c-silicon, (Pt_Si–Zn_Si) defect complex, charge -1, spin 1/2, about Cs symmetry, nucleus: Pt with 3 Si at 2.32 to 2.34 Å and 1 Zn at 2.54 Å, part of the defect and with the most spin | HSE06 hybrid DFT (remark: sensitive to the k-mesh) | spin density integrated over the atom's Voronoi cell 0.233 electrons | atomic s spin population ρ_s (PAW sphere) -0.001 electrons | atomic p spin population ρ_p (PAW sphere) 0.024 electrons | d-projected spin magnetization within the atom's PAW sphere 0.094 electrons
h-boron nitride (P6_3/mmc), V_B defect, at the measured lattice, charge 0, spin 1/2, about C2v symmetry, nucleus: N with 3 B at 1.44 to 1.45 Å, 2.38 Å from the atom with the most spin, mean of 4 alike | r2SCAN on HSE06 geometries (remark: may be spin-contaminated) | spin density integrated over the atom's Voronoi cell 0.045 electrons